Calculated properties

| compound | symmetry | method | remark | energy of mixing from Au2HPS4 and Na2HPS4 in the P1 structure [meV/atom] |
|---|---|---|---|---|
| triclinic NaAuHPS4 | P1, triclinic | DFT-r2SCAN | doubtful: the cell and its end members may not have kept one structure | -1.762 |